DFT results

hexagonal Ba3ZrRu2O9 (P63/mmc, #194), point defect Sc_Ba (site 1 of 2), 1 out of 6 by PBE => density of states within about 0.4 eV of the Fermi level 0.401 states/eV per atom, spin polarisation near the Fermi level -25.51 %, net spin moment of the cell 2.821 μB, largest spin moment on one atom 0.688 μB
monoclinic VNbO4 (P21/c, #14), point defect Vac_O^{×} (next to 2 Nb and 1 V), supercell size: 36 atoms by r²SCAN => density of states within about 0.4 eV of the Fermi level 0.279 states/eV per atom, spin polarisation near the Fermi level 69.27 %, net spin moment of the cell 12.61 μB, largest spin moment on one atom 1.447 μB
orthorhombic Ag6AlBi (Pmm2, #25) by PBE => density of states within about 0.4 eV of the Fermi level 0.279 states/eV per atom
rhombohedral Cu2SeBr (R3m, #160) by r²SCAN => density of states within about 0.4 eV of the Fermi level 0.536 states/eV per atom
monoclinic Co3NiSi8 (C2/m, #12), point defect V_Co^{×} (site 1 of 2), supercell size: 36 atoms by LDA => density of states within about 0.4 eV of the Fermi level 0.249 states/eV per atom
hexagonal Re7B3 (P63mc, #186), point defect Re_i^{×}, supercell size: 40 atoms by PBEsol => density of states within about 0.4 eV of the Fermi level 0.507 states/eV per atom
trigonal HfMoCN (P3m1, #156) by PBE => density of states within about 0.4 eV of the Fermi level 0.364 states/eV per atom
rock-salt TaC (Fm-3m) by PBEsol => density of states within about 0.4 eV of the Fermi level 0.319 states/eV per atom
tetragonal Fe2B, point defect V_Fe^{×}, supercell size: 24 atoms by PBEsol => density of states within about 0.4 eV of the Fermi level 0.887 states/eV per atom, spin polarisation near the Fermi level -7.00 %, net spin moment of the cell 24.01 μB, largest spin moment on one atom 2.038 μB
Hf2GaAl (Cmmm) by PBE => density of states within about 0.4 eV of the Fermi level 0.692 states/eV per atom
hexagonal Ni4InSb (P-6m2, #187), point defect In_Sb^{×}, supercell size: 36 atoms by PBE => density of states within about 0.4 eV of the Fermi level 0.659 states/eV per atom
Nb3WSi8 (Immm) by r²SCAN => density of states within about 0.4 eV of the Fermi level 0.259 states/eV per atom
CoPtNi (P3m1), Cu substituting for Pt, 1 in 9 by r²SCAN => density of states within about 0.4 eV of the Fermi level 1.020 states/eV per atom, spin polarisation near the Fermi level -66.56 %, net spin moment of the cell 26.89 μB, largest spin moment on one atom 2.113 μB
orthorhombic TaNb3AsP3 (Pmm2, #25) by r²SCAN (remark: doubtful: the average over energy may be far from the value at the Fermi level itself, and can even change the other way) => density of states within about 0.4 eV of the Fermi level 0.220 states/eV per atom
cubic TaTi (Pm-3m, #221) by r²SCAN => density of states within about 0.4 eV of the Fermi level 1.746 states/eV per atom, energy of mixing from Ta and Ti in the Im-3m structure 66.76 meV/atom
PdNiGeSi (P21), Pt substituting for Ni, 1 in 8 by r2SCAN+rVV10 => density of states within about 0.4 eV of the Fermi level 0.316 states/eV per atom